DFT results

Compound; Method; Remark; E_ads (vs. isolated atom, negative = bound) [eV]
one tungsten adatom on a 1×1 commensurate zinc overlayer two atomic layers thick on Cu(111); r²SCAN+rVV10; "this method missed its lab check on metal adatoms; the adatom is metastable, as it's lower once it enters or rearranges the surface; functionals disagree on its spin; the added element's arrangement is assumed"; -2.841
single tantalum adatom on molybdenum (110) subjected to 3% in-plane biaxial compression; r²SCAN+rVV10; this method missed its lab check on metal adatoms; -6.969